Simulation summary

CaPt2AlSi (P4/nmm), (103) surface by r²SCAN -> surface energy σ 1.14 J m-2
(110)-oriented intermetallic LiPd2Al surface (Fm-3m) by r²SCAN -> surface energy σ 1.29 J m-2
barium copper telluride (BaCu2Te2) (Pnma), (210)-oriented surface by r2SCAN+rVV10 -> surface energy σ 0.59 J m-2
(012)-oriented ordered TiGe0.5Si0.5 surface (P21/m) by r²SCAN -> surface energy σ 1.37 J m-2
TaFePd6 (P4/mmm), (100) surface by r²SCAN -> surface energy σ 1.92 J m-2
(031)-oriented intermetallic La3Ni surface (Pnma), nonmagnetic calculation by r2SCAN+rVV10 -> surface energy σ 0.98 J m-2
Ba3SrO4 (Pm-3m), (110) surface by r²SCAN -> surface energy σ 0.62 J m-2
calcium titanium oxide (CaTi2O4) (Cmcm), (131)-oriented surface by GGA-PBEsol -> surface energy σ 1.20 J m-2
(130)-oriented intermetallic ScZr2Ni surface (Cmcm), nonmagnetic calculation by r²SCAN -> surface energy σ 1.59 J m-2
clinopyroxene MgGeO3 (C2/c), (22-1) surface by r2SCAN+rVV10 -> surface energy σ 1.34 J m-2
(301)-oriented intermetallic Mo5Cr4 surface (I4/mmm), nonmagnetic calculation by LDA -> surface energy σ 3.18 J m-2
(11-1)-oriented ordered Ga0.75Al0.25N surface (Cm) by r²SCAN -> surface energy σ 2.01 J m-2
(331)-oriented zinc-blende FeN surface (F-43m), nonmagnetic calculation by r²SCAN -> surface energy σ 1.78 J m-2
OsZn15Sn16As24N8 (P1), (101) surface by r²SCAN (remark: may be polar) -> surface energy σ 0.63 J m-2
tantalum ruthenium silicide (Ta11RuSi24) (C2), (110)-oriented surface by GGA-PBEsol -> surface energy σ 2.27 J m-2
(111)-oriented double perovskite Tb2NiMnO6 surface by r2SCAN+U -> surface energy σ 1.57 J m-2